Computed values

According to r2SCAN, interstitial calcium diffusion in ferroelectric orthorhombic hafnium oxide (path: the lowest for long-range travel along one line, charge +2) (remark: depends on the cell's size; a rival form or path lies close; not checked against measurements) has a ΔP_min, lowest principal value of the transition-state elastic dipole tensor less the orientational average of the ground-state one (P > 0 for expansion) of -10.4 eV, a middle eigenvalue of ΔP = P_saddle − ⟨P_ground state⟩, with ⟨ ⟩ the average over orientations (positive for lattice expansion) of 4.9 eV and a largest principal value of the saddle-point elastic dipole tensor relative to the orientationally averaged ground-state dipole tensor (positive for lattice expansion) of 28.6 eV.